r2SCAN+rVV10 run on Lu3SeSF5 (R3m, No. 160) finished: formation energy per atom = -3.6 eV per atom
r²SCAN run on CsBrO4 (I41/amd, No. 141) finished: formation energy per atom = -0.4 eV per atom
r²SCAN run on Hf2Ni7Si5 (I4/mmm, No. 139) finished: formation energy per atom = -0.6 eV per atom
r²SCAN run on MnGeTeO6 (P42nm, No. 102) finished: formation energy per atom = -1.5 eV per atom
GGA-PBE run on Zr2AlSi (Amm2, No. 38) finished: formation energy per atom = -0.7 eV per atom
r2SCAN+D4 run on PI4Cl3 (P-1, No. 2) finished: formation energy per atom = -0.4 eV per atom
r2SCAN+rVV10 run on In3GaBr4 (Pmma, No. 51) finished: formation energy per atom = -0.7 eV per atom
r2SCAN+rVV10 run on ZnIn2Se4 (P-42m, No. 111) finished: formation energy per atom = -0.7 eV per atom
r²SCAN run on YCuO3 (R-3c) finished: formation energy per atom = -2.2 eV per atom
r2SCAN+U run on CuCrO4 (C2/c, No. 15) finished: formation energy per atom = -1.3 eV per atom
r2SCAN+rVV10 run on Tl4CaTe3 (I4/mcm, No. 140) finished: formation energy per atom = -0.7 eV per atom
r²SCAN run on CsTl3F4 (Cm, No. 8) finished: formation energy per atom = -2.1 eV per atom
r²SCAN run on Ba2IrH5 (Pmn21) finished: formation energy per atom = -0.7 eV per atom
GGA-PBE run on cubic spinel CuRh2O4 finished: formation energy per atom = -0.7 eV per atom
r²SCAN run on EuLuN2 (P4/nmm, No. 129) finished: formation energy per atom = -1.5 eV per atom
r2SCAN+U run on Zn2FeO4 (C2/c, No. 15) finished: formation energy per atom = -1.5 eV per atom
r2SCAN+U run on Mg5Mn2O8 (Immm, No. 71) finished: formation energy per atom = -2.7 eV per atom
GGA-PBE run on AgBa2O2Cl (R-3m, No. 166) finished: formation energy per atom = -2.1 eV per atom
r2SCAN+rVV10 run on K4WO4Te (Cm, No. 8) finished: formation energy per atom = -2.0 eV per atom
r2SCAN+rVV10 run on Mn2SiTe4 (Pccm, No. 49) finished: formation energy per atom = -0.3 eV per atom
r2SCAN+U run on Mn2FeO4 (I41/amd) finished: formation energy per atom = -1.9 eV per atom
r2SCAN+rVV10 run on Zn2GaSe2 (Pmm2, No. 25) finished: formation energy per atom = -0.6 eV per atom
r²SCAN run on TlFeSe2 (Pna21) finished: formation energy per atom = -0.4 eV per atom
r²SCAN run on Zn3H2Cl4 (Fdd2, No. 43) finished: formation energy per atom = -0.9 eV per atom
HSE run on NaMnF3 (P1) finished: formation energy per atom = -2.9 eV per atom
GGA-PBE run on Li10O3I4 (C2/m, No. 12) finished: formation energy per atom = -1.5 eV per atom
r²SCAN run on K3Pb2F11 (I4/mmm, No. 139) finished: formation energy per atom = -2.5 eV per atom
r²SCAN run on Nb4CoP (P4/mcc) finished: formation energy per atom = -0.5 eV per atom
GGA-PBE run on Fe3Sn2F13 (P-1, No. 2) finished: formation energy per atom = -2.2 eV per atom
GGA-PBE run on HoPdSb (P63mc, No. 186) finished: formation energy per atom = -1.1 eV per atom
r2SCAN+rVV10 run on K2FeSe2 (Ibam, No. 72) finished: formation energy per atom = -1.0 eV per atom
r²SCAN run on VWC2 (R3m, No. 160) finished: formation energy per atom = -0.3 eV per atom